Calculated properties

Crystal & System & Theory & Remark & Al(film)–Nb(electrode) contacts per unit interface area [per nm²] & Closest Al(film)···Nb(electrode) contact [Å] & Mean contact distance between the film's aluminum and the electrode's niobium atoms [Å] \\
\hline
wurtzite-phase AlN(0001) layer between two niobium (110) contacts held at the same potential & 8 cation planes thick, bcc Nb strained to fit the film, abrupt single-domain model, at the interface that the polarization points toward & r²SCAN+rVV10 & not checked against measurements & 34.5 & 2.90 & 3.06 \\